Simulation summary

DD-r²SCAN predicts that an aluminum atom occupying a germanium lattice site in rutile germania (μ_tot(q = 0) = 1 μB, μ_tot(q = -1) = 0 μB) has an offset ΔQ of the potential energy curve minima for charge states 0 and -1 of 2.31 amu^½ Å and a maximum ionic displacement between the 0 and -1 charge states of 0.19 Å.
HISS predicts that an oxygen interstitial defect adjacent to a phosphorus atom occupying a silicon lattice site in β-silicon nitride (space group No. 176) (spin magnetic moments of 0 and 1 μB in charge states +1 and 0, respectively, metastable in charge state +1) (remark: it has rearranged away from the named sites; the pair isn't bound at some charges) has an offset ΔQ of the potential energy curve minima for charge states +1 and 0 of 4.05 amu^½ Å and a maximum ionic displacement between the +1 and 0 charge states of 0.75 Å.
DD-r²SCAN gives the zirconium self-interstitial in baddeleyite (zirconium dioxide) (μ_tot(q = +3) = 1 μB, μ_tot(q = +2) = 0 μB) an offset ΔQ of the potential energy curve minima for charge states +3 and +2 of 2.20 amu^½ Å and a maximum ionic displacement between the +3 and +2 charge states of 0.15 Å.
DFT-HSE06 gives a technetium atom occupying a magnesium lattice site in rock-salt magnesia (μ_tot(q = +3) = 2 μB, μ_tot(q = +2) = 3 μB) an offset ΔQ of the potential energy curve minima for charge states +3 and +2 of 1.02 amu^½ Å and a maximum ionic displacement between the +3 and +2 charge states of 0.09 Å.
DFT-r2SCAN gives a zirconium atom occupying a silicon lattice site adjacent to a zirconium atom occupying a silicon lattice site in α-quartz silicon dioxide (space group No. 154) (spin magnetic moments of 0 and 1 μB in charge states 0 and -1, respectively, metastable in charge state 0) (remark: the same atoms are lower as another defect; the pair isn't bound at some charges) an offset ΔQ of the potential energy curve minima for charge states 0 and -1 of 4.94 amu^½ Å and a maximum ionic displacement between the 0 and -1 charge states of 0.52 Å.
DFT-HSE06 gives O_i near the a-La2O3/a-SiO2 interface (4.4 Å deep in a-La2O3 from interface 1, coordination 2 La + 1 Si (q = +2), 2 La + 1 Si (q = -2)) (remark: one site in one model; includes a wider rearrangement of the stack; the defect moves or rebonds away from this site; its depth differs with its charge; this method missed its lab check; includes rebonding) a total mass-weighted displacement, 0/-2 of 19.5 amu^½ Å.
DFT-HSE06 predicts that a technetium substitutional in diamond (carbon) (μ_tot(q = +1) = 2 μB, μ_tot(q = 0) = 1 μB) has an offset ΔQ of the potential energy curve minima for charge states +1 and 0 of 0.19 amu^½ Å and a maximum ionic displacement between the +1 and 0 charge states of 0.01 Å.
DFT-r2SCAN gives a vacant oxygen site adjacent to a magnesium atom occupying a hafnium lattice site in HZO (space group No. 7) (at an O site coordinated by 2 Hf and 1 Zr (mean distance 2.11 Å), magnetic moment 0 μB in charge state 0 and 1 μB in charge state -1) an offset ΔQ of the potential energy curve minima for charge states 0 and -1 of 2.85 amu^½ Å and a maximum ionic displacement between the 0 and -1 charge states of 0.23 Å.
DD-r²SCAN gives a nickel atom occupying a boron lattice site in c-boron nitride (μ_tot(q = 0) = 3 μB, μ_tot(q = -1) = 2 μB) an offset ΔQ of the potential energy curve minima for charge states 0 and -1 of 0.74 amu^½ Å and a maximum ionic displacement between the 0 and -1 charge states of 0.09 Å.
HISS predicts that a vanadium atom occupying a silicon lattice site adjacent to a scandium atom occupying a silicon lattice site in 4H-silicon carbide (space group No. 186) (both on k sites of Si, spin moment 1 μB in charge state +1 and 0 μB in charge state 0, metastable in charge state 0) has an offset ΔQ of the potential energy curve minima for charge states +1 and 0 of 1.09 amu^½ Å and a maximum ionic displacement between the +1 and 0 charge states of 0.14 Å.
HISS predicts that an oxygen divacancy in monoclinic hafnia (O sites with 4 Hf ligands, mean bond length 2.20 Å, and 4 Hf ligands, mean bond length 2.20 Å, net spin moment 0 μB when the charge is 0 and 1 μB when it is -1, metastable geometry at charge 0) has an offset ΔQ of the potential energy curve minima for charge states 0 and -1 of 2.47 amu^½ Å and a maximum ionic displacement between the 0 and -1 charge states of 0.10 Å.
HISS gives a vacant oxygen site adjacent to a titanium atom occupying an indium lattice site in bixbyite indium(III) oxide (space group No. 206) (on In bonded to 6 O at 2.19 Å on average, magnetization 1 μB per cell at charge +2 and 0 μB per cell at charge +1, not the lowest-energy form at charge +1) (remark: a lower state was found; one charge is never the lowest (negative U); the pair isn't bound at some charges) an offset ΔQ of the potential energy curve minima for charge states +2 and +1 of 3.64 amu^½ Å and a maximum ionic displacement between the +2 and +1 charge states of 0.22 Å.